At the r2SCAN+rVV10 level, HfSnPtSe5S (P1) (remark: doubtful: the cell and its end members may not have kept one structure) shows an alloy formation enthalpy from the P312 parent compounds HfSnPtS₆ and HfSnPtSe₆ of -3.771 meV per atom.